Computed values

crystal, symmetry, case, functional, remark, result
gas-phase reaction Si(NMe2)3(dmae) → Si(NMe2)3 + dmae, -, dmae: 2-dimethylaminoethoxo, a collision-limit estimate on CCSD(T)//PBE0-D3(BJ), not checked against measurements, "log10 k_∞ (s⁻¹), upper bound, 200 °C -34.9; log10 k_∞ (s⁻¹), upper bound, 300 °C -24.9; log10 k_∞ (s⁻¹), upper bound, 400 °C -18.0"
SiCl₂ adspecies on the Si termination of C54 TiSi₂(111), -, -, detailed balance with unit sticking on r2SCAN+rVV10//rev-vdW-DF2, the same calculation in rev-vdW-DF2 missed its lab check on binding energies, log10 of the rate constant for desorption in s⁻¹ at 200 °C -6.0; log10 of the rate constant for desorption in s⁻¹ at 300 °C -2.1; log10 of the rate constant for desorption in s⁻¹ at 400 °C 0.7
fourth transition state in the aqueous cleavage of the Si-N bond of Si(NH2)3-NHSiF3 (a cluster model of silicon nitride) by HF with H3O⁺, -, "3 further explicit waters, etchant at 1 mol/L, its parts already together, associative path; at this point: Si-F forms", ωB97M-V/SMD//B3LYP-D4, -, Si–N(leaving group) Wiberg bond index 0.73; IAO-derived charge of the silicon center 1.78 e; IAO charge on the leaving N -1.21 e; Wiberg index of the developing Si···F bond 0.09
the gas-phase dissociative ionization e⁻ + BMeF2 → BMeF⁺ + F + 2 e⁻, -, -, ωB97M-V//ωB97X-D3(BJ), not checked against measurements, thermodynamic threshold energy at 0 K 14.21 eV
gaseous AlH2(OMe)⁻, -, "doublet, anion of: dihydrido(methoxo)aluminium", ωB97X-D3(BJ), -, net Hirshfeld charge on the Al atom -0.08 e; Hirshfeld charge on each terminal H atom bonded to the central Al -0.24 e; methoxo ligand charge (Hirshfeld) -0.44 e; Hirshfeld N_α − N_β for the Al atom 0.81; Hirshfeld spin population on each terminal H atom bonded to the central Al 0.05; Hirshfeld spin density on the methoxy group 0.08
PtAl2, Fm-3m, Cl on Pt's site, LAK + defect scattering theory, not checked against measurements, specific residual resistivity (dilute limit) 14.2 μΩ cm per at.%
D022 TaNi₃, I4/mmm, "averaged over orientations, single crystal with fully diffuse surfaces", r2SCAN + spin-orbit coupling + a Boltzmann size-effect model, not checked against measurements; its bulk resistivity comes from a calculation that missed its lab check, thin-film resistivity at 295 K and 5 nm thickness 22.7 μΩ cm; thin-film resistivity at 295 K and 10 nm thickness 16.5 μΩ cm; thin-film resistivity at 295 K and 20 nm thickness 13.1 μΩ cm; thin-film resistivity at 295 K and 50 nm thickness 11.0 μΩ cm
bare AlN(10-10), -, "etch step PF3(g) → F (on 1 Al) + PF2 (on 1 Al and 1 N) (PF3 breaking its P-F bond), 0.93 nm² cell", RPBE//r2SCAN+rVV10, not checked against measurements, adsorption energy E_ads before reaction (negative = exothermic) -0.26 eV; product energy minus the sum of the isolated reactant energies -2.58 eV
the gas-phase reaction Zr(nPr)(NMe2)3 → Zr(NMe2)3 + nPr, -, -, ωB97M-V//PBE0-D3(BJ), not checked against measurements, bond dissociation energy at 298 K (as an enthalpy) 294.8 kJ mol⁻¹; Gibbs free energy change of the reaction at 298 K and 1 bar 238 kJ mol⁻¹; Gibbs free energy change of the reaction at 500 K and 1 bar 198 kJ mol⁻¹; Gibbs free energy change of the reaction at 700 K and 1 bar 158 kJ mol⁻¹
amorphous In-Ga-Zn oxide (In:Ga:Zn = 5:1:6), -, "O atom (bonded to 1 In and 3 Zn; 3.11 Å from the defect) at interstitial H (charge -1; as a hydroxyl; nearest metals Zn at 2.3 Å, In at 2.6 Å, In at 2.8 Å, Zn at 2.9 Å and In at 2.9 Å)", LAK on r2SCAN geometries, "such values missed their lab check; a learned potential made the glass; it may ionize in a larger cell; metals trap two of the electrons, and in HSE06 such forms are almost never as stable as charge +1", ¹⁷O quadrupole coupling C_Q (eQV_zz/h) -3.11 MHz
a free-standing (101) film of 6 cation layers cut from rutile (P42/mnm) SnO2, -, bare, r2SCAN+rVV10, not checked against measurements; the k-mesh can miss a band edge, average bulk-based EA of the two surfaces 6.01 eV
gas-phase reaction SnCl3(SH) → SnCl3 + SH, -, -, a collision-limit estimate on r2SCAN-D4//PBE0-D3(BJ), not checked against measurements, "log10 k_∞ (s⁻¹), upper bound, 200 °C -12.0; log10 k_∞ (s⁻¹), upper bound, 300 °C -6.9; log10 k_∞ (s⁻¹), upper bound, 400 °C -3.3"
uncovered (111) face of CoSi₂ with a terminal silicon–cobalt–silicon trilayer, -, "surface Co atom (bonded to 7 Si, and to Zr of the adsorbate; 0.4 Å below the adsorbate-free surface's top heavy atom) beside intact adsorbed ZrCl4, coverage 0.91 per nm²", r2SCAN on r2SCAN+rVV10 geometries, "at best metastable, as a reacted form is lower", "Q_Bader of Co (ground state) -1.18 e; Bader atomic charge q(Co) in the core-hole final state, hole charge counted -0.90 e"
otherwise H-covered Si(001)-2×1, -, "reaction H* + Cl* → HCl(g) (recombinative desorption) at neighbouring atoms of two dimers in one row (Si-H and Ge-Cl), 2.36 nm² cell", r2SCAN+rVV10, -, change in zero-point energy on reaction to the separated products -0.07 eV
isolated neutral Li–Zn diatomic system, -, "lowest electronic state found, spin-unrestricted", scalar-relativistic ωB97M-V, unlike r2SCAN's, net number of unpaired spins at a separation of 0.3 Å 1; net number of unpaired spins at a separation of 0.35 Å 1; net number of unpaired spins at a separation of 0.4 Å 1; net number of unpaired spins at a separation of 0.45 Å 1; net number of unpaired spins at a separation of 0.5 Å 1
Si dangling bond with two Si and one O back bonds near the Si(001)/SiO₂ interface, -, "1.2 Å into the Si from interface 1, total charge 0, reaction: Si-H → bare Si + H in a nearby bond", RPBE + transition-state theory with a kT/h prefactor, one path at one site in one model; the same calculation in HSE06 missed its lab check, log10(k_f/s⁻¹) with zero-point energy correction at 125 °C -20.2; log10(k_f/s⁻¹) with zero-point energy correction at 400 °C -6.4; base-10 logarithm of the reverse rate constant (s⁻¹) including zero-point energy at 125 °C 7.8; base-10 logarithm of the reverse rate constant (s⁻¹) including zero-point energy at 400 °C 10.1